Simulation summary

In-Ga-O in the amorphous phase (In:Ga at. ratio 3:1), O atom (of those within 4 Å) whose 1s level changes most at an O vacancy (charge 0) by r2SCAN with half a core hole (remark: such values missed their lab check; a learned potential made the glass; some sites may ionize in a larger cell; some sites aren't minima in HSE06; some sites include a lasting rearrangement of the glass) => shift of the intensity-weighted mean energy of the oxygen K-edge absorption from the same atom's defect-free value, averaged across the 3 sites where the absorber is bound to 3 In and 1 Ga -0.14 eV, ΔE_centroid(O K-edge), defect minus pristine at the same atom, mean of 5 sites bonded to 4 In -0.26 eV, shift of the intensity-weighted mean energy of the oxygen K-edge absorption from the same atom's defect-free value, averaged across the 3 sites where the absorber is bound to 1 In and 2 Ga -0.04 eV
Ga-Zn-O in the amorphous phase (Ga:Zn at. ratio 1:5), O atom (of those within 4 Å) whose 1s level changes most at an O vacancy (charge 0) by LAK with a full core hole on r2SCAN geometries (remark: such values missed their lab check; a learned potential made the glass; some sites include a lasting rearrangement of the glass) => ΔE_centroid(O K-edge), defect minus pristine at the same atom, mean of 3 sites bonded to 3 Zn 0.06 eV, ΔE_centroid(O K-edge), defect minus pristine at the same atom, mean of 9 sites bonded to 4 Zn 0.06 eV